With HSE06 ΔSCF, we obtain for a Si atom (bonded to 4 O at 1.60 to 1.64 Å; 4.8 Å from the defect's centre; 4.0 Å into the amorphous SiO2 from the other interface) at interstitial C (charge 0; 5.7 Å into the amorphous SiO2 from the interface) in a stack of SiO$_{2}$/4H-SiC(1$\bar{1}$00) interface (remark: atoms' shifts narrowly missed their lab check; one small model of the interface; the frozen core made Si's shifts 12% too large in test molecules; includes this model's interface dipole) a ΔE$_{B}$(Si 2p) relative to the mean E$_{B}$ inside the 4H-SiC without the defect of 2.57 eV. Calculations on a Si atom (bonded to 1 H at 1.48 Å and 3 Si at 2.31 to 2.33 Å; bonded to the added H; 2.1 Å into the Si from the interface) at a Si vacancy with added 3 H (charge 0; spin moment 1 μB; 3.3 Å into the Si from the interface) in a stack of SiO2 on Si(001) (model 3) with r2SCAN ΔSCF on HSE06 geometries (remark: atoms' shifts narrowly missed their lab check; one small model of the interface; the mean of any spin-split line; the frozen core made Si's shifts 12% too large in test molecules) yield a defect-induced shift in the Si 2p binding energy of the same atom of -0.03 eV. Calculations on a Si atom (bonded to 2 O at 1.64 to 1.67 Å, 1 N at 1.73 Å and 1 Si at 2.42 Å; 1.5 Å from the defect's centre; 1.5 Å into the amorphous Si4O5N2 from the interface) at an N vacancy (charge 0; spin moment 1 μB; 0.4 Å into the amorphous Si4O5N2 from the interface) in a stack of Si(001)–Si$_{4}$O$_{5}$N$_{2}$ interface with r2SCAN ΔSCF on HSE06 geometries (remark: atoms' shifts narrowly missed their lab check; one small model of the interface; the mean of any spin-split line; the frozen core made Si's shifts 12% too large in test molecules) yield a defect-induced shift in the Si 2p binding energy of the same atom of -0.53 eV.